DFT results

| Crystal | Symmetry | System | Theory | Remark | Calculated bandgap [eV] | measured |
|---|---|---|---|---|---|---|
| intermetallic W3Co2Al3 | P-62m, no. 189 | +2.4% biaxial strain in the (11-20) plane, other dimensions held | HISS | - | 0.0 | - |
| Sr2AgBi | P4/mmm | started as P4/mmm (form 1) | HSE06 | - | 0.0 | - |
| strontium molybdenum oxide SrMoO3 | Imma, no. 74 | -1.6% biaxial strain in the (001) plane | HSE06 | - | 0.0 | - |
| intermetallic Ru7Pt | Fmm2, no. 42 | +2% uniaxial strain along [010] | PBEsol | - | 0.0 | - |
| Cs2CuCl3Br | I4mm, no. 107 | - | LDA | - | 0.0 | - |
| barium lanthanum ruthenium oxide Ba2LaRuO6 | R-3, no. 148 | +0.8% uniaxial strain along [1-100] | HSE06 | doubtful: the cells may differ in a second way, such as a distortion that only some of them made, so their differences needn't come from the stated change | 2.2 | - |
| SnZnSe2 | - | sheet, +3.6% biaxial strain in its plane | GLLB-SC | - | 1.7 | - |
| Ag4CuAuNb2Te8 | I-4m2, no. 119 | at 4.5 GPa | HSE06 | - | 1.5 | - |
| LiY2Cu2 | P4/mbm | at 4 GPa | HSE06 | - | 0.0 | - |
| NbRuCoPt | Pmmm | +3% biaxial strain in the (001) plane | HSE06 | - | 0.0 | - |
| copper zinc oxide Cu2ZnO4 | Fd-3m, no. 227 | - | HSE06 | - | 1.5 | - |
| niobium vanadium nitride NbVN2 | Pmm2, no. 25 | - | MS2 | - | 0.0 | - |
| Pr2GeBr2 | P-3m1 | - | r²SCAN+D3(BJ) | - | 0.0 | - |
| intermetallic FePdPt2Ni4 | P-4m2, no. 115 | at 12 GPa | r²SCAN | - | 0.0 | - |
| Sc2TeSe | P4/mmm, no. 123 | - | HSE12 | - | 0.0 | - |
| C3S8 | P-1, no. 2 | at 4.5 GPa | r²SCAN+D3(BJ) | - | 1.1 | - |
| intermetallic HfPdFeGa | I-4m2, no. 119 | - | MGGAC | - | 0.0 | - |
| manganese boride Mn2B | I4/mcm, no. 140 | +3% uniaxial strain along [100] | r²SCAN | - | 0.0 | unstrained Mn2B (phase not stated): band gap 0 eV (a metal, no gap) |
| Sn2ZrS4Te2 | P-3m1, no. 164 | - | vdW-DF3-opt2 | - | 0.0 | - |
| Cd8SeS3Te4 | Pm, no. 6 | at 3 GPa | HSE06 | - | 0.9 | - |
| KLaSn2O6 | I-42m | +2% biaxial strain in the (001) plane, other dimensions held | HSE06@PBE | - | 2.8 | - |
| intermetallic LaMn2Sn2 | I4/mmm, no. 139 | - | HSE06 | - | 0.0 | - |
| ruthenium oxide RuO4 | C2/c, no. 15 | at 3 GPa | HSE06+D3 | - | 3.6 | - |
| 8H-ZnS | - | started as P63mc | CAM-B3LYP | - | 6.1 | band gap 3.83 eV (8H) |
| trigonal Se | P3_221, no. 154 | - | GLLB-SC | - | 1.5 | band gap 1.79 eV |
| intermetallic LaZnGa | Imma, no. 74 | - | rev-vdW-DF2 | - | 0.0 | - |
| sodium tantalum oxide NaTaO3 | Cmmm, no. 65 | - | r²SCAN | - | 2.8 | NaTaO3 (phase not stated): band gap 4.0 eV (powder, NiO-loaded photocatalyst) |
| intermetallic CuAuInSn2 | P3m1, no. 156 | - | HISS | - | 0.0 | - |
| intermetallic NiPtAl2 | P4/mmm, no. 123 | - | PBEsol+DMFT | - | 0.0 | - |
| Al8N7As | Fmm2, no. 42 | - | GW (G0W0 from r²SCAN) | - | 2.1 | - |
| Cd2Pb3S3Se2 | Imm2, no. 44 | - | GW (G0W0 from r²SCAN) | - | 1.5 | - |
| tantalum niobium nitride TaNbN2 | P-3m1, no. 164 | +1.5% biaxial strain in the (11-20) plane | HSE06 | - | 0.0 | - |